Computed values

Q: What does PBE0 give for Al6HfRu3Ti2 (space group Imm2) (remark: doubtful: it includes the strain energy of another functional's geometry)?
A: The energy of mixing from TiRuAl2 and HfRuAl2 in the F-43m structure is 0.941 meV/atom.